Simulation summary

Crystal, Case, Method, Remark, "O 1s CLS in the initial-state approximation, relative to the substrate peak [eV]"
hydroxylated h-La2O3(0001) with 10.0 OH nm⁻², "surface O atom (bonded to 5 La; 3.3 Å below the adsorbate-free surface's top heavy atom) beside the adsorbed product of the step O-H* + AlCl3 → O-AlCl2* + HCl, adsorbed at an areal density of 0.83/nm²", r2SCAN ΔSCF on r2SCAN+rVV10 geometries, "its lab check passed, but had no case like this; one of several forms of this termination; the surface is metastable, as it has a lower form; the substrate's O line converged slowly; the product may have lower forms", -0.32